compound; space group; case; theory; result
rhombohedral Hf3ZrC4; R-3m; -2.25% strain along the [0001] axis, no transverse cell relaxation; PET-OMat-S (machine-learned potential); "strain energy per atom 8.631 meV per atom; tension-positive uniaxial stress -9.927 GPa"
Cu2InAlO4; C2/m; +1% biaxial strain in the (001) plane; SevenNet-0 (machine-learned potential); "strain energy per atom 1.961 meV per atom; average in-plane normal stress (+ tensile, − compressive) 2.557 GPa"
tetragonal TiNi15Al4; P4/mmm; +1.5% (110) biaxial strain, out-of-plane dimension fixed; DFT (PBEsol); "strain energy per atom 6.931 meV per atom; average in-plane normal stress (+ tensile, − compressive) 6.705 GPa"
K5AgSe3; P-62m; +0.75% biaxial strain in the (0001) plane; PET-OMat-S (machine-learned potential); "strain energy per atom 0.642 meV per atom; average in-plane normal stress (+ tensile, − compressive) 0.347 GPa"
BN; P-6m2; -1.5% biaxial strain in the (0001) plane; rev-vdW-DF2; "strain energy per atom 14.32 meV per atom; average in-plane normal stress (+ tensile, − compressive) -17.60 GPa"
rhombohedral Hf3Zr2C2N3; R3m; (0001) plane strained biaxially by -0.8%; PET-OMAD-S (machine-learned potential); "strain energy per atom 2.095 meV per atom; average in-plane normal stress (+ tensile, − compressive) -3.566 GPa"
rhombohedral Ca3AsPO8; R3m; uniaxial [11-20] strain of +3%; PET-OMAD-S (machine-learned potential); "strain energy per atom 2.604 meV per atom; tension-positive uniaxial stress 2.650 GPa"
rock-salt LiCl; Fm-3m; (111) plane strained biaxially by +2%; SevenNet-0 (machine-learned potential); "strain energy per atom 3.326 meV per atom; average in-plane normal stress (+ tensile, − compressive) 1.508 GPa"
ε-InSe; -; (0001) plane strained biaxially by +3%; PBE+D4; "strain energy per atom 10.88 meV per atom; average in-plane normal stress (+ tensile, − compressive) 1.894 GPa"
Hg5SSe4; R3m; -2% uniaxial strain along [0001]; Stillinger-Weber (force field); "strain energy per atom 2.153 meV per atom; tension-positive uniaxial stress -1.238 GPa"
rhombohedral Zn2SnGeO6; R3; (0001) plane strained biaxially by +2%; PET-OMAD-S (machine-learned potential); "strain energy per atom 9.896 meV per atom; average in-plane normal stress (+ tensile, − compressive) 7.329 GPa"
wurtzite GaN; P63mc; +2.4% biaxial strain in the (11-20) plane, other dimensions held; DFT (PBEsol); "strain energy per atom 17.72 meV per atom; average in-plane normal stress (+ tensile, − compressive) 9.902 GPa"